Simulation summary

We ran rev-vdW-DF2 on the reaction Ru(CH2CHCHCH2)(PhEt)* + O* → Ru(cyclo[C(CH2CH2)CHCHCHCHCH])(CH2CHCHCH2)* + OH* on Ru(10-15) (PhEt: ethylbenzene) (remark: this method puts whole depositions too far uphill; a bond is so stretched that an adsorbate may be little more than its pieces) and found that its reaction energy relative to isolated adsorbed species, without coadsorbate interactions is -0.99 eV. We ran PBE0-D3(BJ)//ωB97X-D3(BJ) on the gas-phase dissociation GeH3(OSiMe3) → GeH3 + OSiMe3 (remark: not checked against measurements) and found that its bond cleavage energy at 0 K is 4.25 eV. When the reactant complex of the gas-phase ligand exchange Al(CH3CH(CH3)O)(CH3)2 + Zn(C2H5)2 → Al(C2H5)(CH3)2 + Zn(CH3CH(CH3)O)(C2H5) (multiplicity: singlet) is calculated with ωB97X-D3(BJ), the Al-O internuclear distance for the bond broken in going from reactants to products is 1.73 Å, the MBO of the Al–O bond that breaks in the reaction is 0.88, the Zn-C internuclear distance for the bond broken in going from reactants to products is 1.99 Å, the MBO of the Zn–C bond that breaks in the reaction is 0.93, the distance between the Al and C atoms that become bonded in the reaction is 3.34 Å and the Mayer bond order of the Al–C bond formed in the reaction is 0.00. When gaseous MoCpH(CO)2⁻ (doublet, anion of: dicarbonyl(cyclopentadienyl)hydridomolybdenum) is calculated with ωB97X-D3(BJ), the shortest central atom–ligand distance d(Mo–C) is 1.925 Å, the longest center-to-ligand Mo–C distance is 2.403 Å, the centre-to-ligand Mo–H distance is 1.749 Å, the θ(C–Mo–C) is 78 degrees, the smallest C–Mo–Cp bond angle is 130 degrees and the widest C-Mo-Cp bond angle is 131 degrees. We ran r2SCAN-D4//ωB97X-D3(BJ) on gas-phase ligand exchange between MoF6 and AlH3 to form MoHF5 and AlH2F (remark: not checked against measurements) and found that its H(products) − H(reactants) at 298 K is -49.3 kJ mol⁻¹. We ran r2SCAN on an O atom (bonded to 1 In and 2 Ga; 2.03 Å from the defect) at an O vacancy (charge +2; the missing O was bonded to 1 In and 2 Ga; nearest metals Ga at 1.7 Å, Ga at 2.1 Å, In at 2.8 Å, Zn at 3.0 Å and Ga at 3.4 Å) in a-InGaZnO (In:Ga:Zn = 1:4:1) (remark: such values missed their lab check; a learned potential made the glass) and found that its NQCC C_Q for ¹⁷O is 4.76 MHz and its EFG asymmetry parameter η is 0.59. When gaseous MoO(NH2)2⁻ (doublet, anion of: diamidooxomolybdenum) is calculated with ωB97X-D3(BJ), the R_Mo–O is 1.694 Å, the centre-to-ligand Mo–N distance is 2.019 Å, the θ(N–Mo–N) is 118 degrees and the N–Mo–O interatomic angle is 121 degrees. We ran DD-PBE0 + transition-state theory with r2SCAN prefactors on V_O defect in amorphous In-Ga-Zn oxide, In/Ga/Zn = 5/1/6 (averaged over sites) (remark: a learned potential made the glass; not checked against measurements) and found that its log10 of the vacancy hop rate (s⁻¹), lowest-barrier hop, charge state +2, 100 °C is 5.8, its log10 of the vacancy hop rate (s⁻¹), lowest-barrier hop, charge state +2, 250 °C is 7.7 and its log10 of the vacancy hop rate (s⁻¹), lowest-barrier hop, charge state +2, 400 °C is 8.9. When the gas-phase reaction BiI3 → BiI2 + I is calculated with ωB97M-V//PBE0-D3(BJ) (remark: not checked against measurements), the DH_298 (bond dissociation enthalpy) is 165.5 kJ mol⁻¹, the Gibbs free energy change of the reaction at 298 K and 1 bar is 124 kJ mol⁻¹, the Gibbs free energy change of the reaction at 500 K and 1 bar is 95 kJ mol⁻¹ and the Gibbs free energy change of the reaction at 700 K and 1 bar is 65 kJ mol⁻¹. We ran LAK on r2SCAN geometries on an O atom (bonded to 1 In, 1 Ga and 1 Zn; to 1 In, 2 Ga and 1 Zn without the defect; 3.53 Å from the defect) at an O vacancy holding one H (charge -1; as H on metal; the missing O was bonded to 1 Ga and 2 Zn; nearest metals Ga at 1.6 Å, Zn at 2.4 Å, Zn at 2.8 Å, Zn at 3.3 Å and Ga at 3.3 Å) in low-density a-InGaZnO4 model with ρ = 5.53 g·cm⁻³ (remark: such values missed their lab check; a learned potential made the glass; metals trap two of the electrons, and in HSE06 such forms are almost never as stable as charge +1) and found that its NQCC C_Q for ¹⁷O is 4.60 MHz. We ran B3LYP-D4/C-PCM on the second intermediate in the aqueous cleavage of the Si-O bond of Si(OH)3-OSi(OH)3 (a cluster model of SiO2) by water (helped by NH4⁺) (3 further explicit waters, etchant at 1 mol/L, associative path; at this point: adduct) and found that its Si(central)–O(leaving) bond length is 1.679 Å. When 1L-MoS2 after S → 2 O exchange at 8.6 S sites per nm² (surface area of 1.40 nm² per cell) is calculated with r2SCAN+rVV10 (remark: a rebuilt layer, which a real surface needn't reach), the highest occupied state of the slab relative to the vacuum level is -7.18 eV and the conduction band edge position of the slab vs. vacuum is -6.55 eV. We ran harmonic transition-state theory on optB88-vdW//rev-vdW-DF2 on H atom transfer from adsorbed CHNH2 to the Al-terminated θ-CuAl2(001) surface, leaving CHNH* (remark: the same calculation in rev-vdW-DF2 missed its lab check on barriers) and found that its log10 of the forward rate coefficient in s⁻¹ at 200 °C is 0.7, its log10 of the forward rate coefficient in s⁻¹ at 300 °C is 2.9, its log10 of the forward rate coefficient in s⁻¹ at 400 °C is 4.5 and its log₁₀(k_−1/s⁻¹), reverse step, per site with θ = 1 for each reacting adsorbate, T = 300 °C is 3.3. When an unsupported (101) nanosheet comprising 6 cationic layers of t-HfO2 (P42/nmc) (Miller indices referred to a 3.6 × 3.6 × 5.2 Å cell, clean surface) is calculated with r2SCAN+rVV10 (remark: not checked against measurements; the k-mesh can miss a band edge), the electron affinity from the bulk CBM, averaged over both surfaces is 2.48 eV. When a single Rh adatom on Rh(111) with Ir in a quarter of its top layer is calculated with PBEsol (remark: the same calculation in r2SCAN+rVV10 missed its lab check on metal adatoms; the added element's arrangement is assumed), the adatom adsorption energy E_ads (gas-phase atom as zero, negative if bound) is -5.170 eV. We ran transition-state theory on PBEsol with r2SCAN+rVV10's prefactor on a single Mo adatom on Nb(110) (remark: the same calculation in r2SCAN+rVV10 missed its lab check on barriers) and found that its k_hop per path along the easiest direction (T = 25 °C) is 65000 s⁻¹, its k_hop per path along the easiest direction (T = 100 °C) is 2e+06 s⁻¹, its k_hop per path along the easiest direction (T = 250 °C) is 1e+08 s⁻¹ and its k_hop per path along the easiest direction (T = 400 °C) is 9.2e+08 s⁻¹.